Simulation summary

TaNb3W4 [Pmmm]
functional: DFT-r2SCAN
remark: metallic, and in good metals electrons carry most of the heat
bulk/shear modulus ratio: 3.27
speed of longitudinal sound waves: 4.84 km/s
sound velocity vT (shear mode): 2.26 km/s
average sound velocity: 2.54 km/s
Debye temperature (ΘD): 295 K
minimum lattice contribution to the thermal conductivity: 0.79 W/(m·K)